Computed values

crystal; symmetry; case; method; remark; ¹⁷O quadrupole coupling constant [MHz]; N↑ − N↓ in the atom's Voronoi cell [electrons]
alpha-Al2O3; R-3c, no. 167; complex formed by substitutional Ga on the Al site and substitutional C on the O site (Ga_{Al}–C_{O}), charge -1, spin 1/2, about C1 symmetry, nucleus: O with 4 Al at 1.86 to 1.94 Å, 2.87 Å from the atom with the most spin; r²SCAN on HSE06 geometries; -; 2.14; 0.016
monoclinic ZrO2; P2_1/c, no. 14; complex formed by substitutional Nb on the Zr site and substitutional C on the O site (Nb_{Zr}–C_{O}), charge -2, spin 1/2, on the O site with 4 Zr at a mean 2.21 Å, about C1 symmetry, nucleus: O with 3 Zr at 2.14 to 2.25 Å and 1 Nb at 2.20 Å, 2.2 Å from the atom with the most spin; r²SCAN on HSE06 geometries; -; -1.11; 0.035
β-Ga2O3; C2/m; Cl on O's site next to Li on Ga's site, charge +1, spin 1, on the Ga site with 4 O at a mean 1.84 Å and the O site with 3 Ga at a mean 1.91 Å, about Cs symmetry, nucleus: O with 3 Ga at 1.86 to 2.04 Å, 2.4 Å from the atom with the most spin, mean of 2 alike; r²SCAN on HSE06 geometries; -; 1.81; 0.208
monoclinic HfO2; P21/c; Sc on Hf's site, charge +1, spin 1, about C1 symmetry, nucleus: O with 2 Hf at 2.04 to 2.07 Å and 1 Sc at 2.16 Å, 2.56 Å from the atom with the most spin; r²SCAN on HSE06 geometries; a lower, rearranged state exists; -2.33; 0.130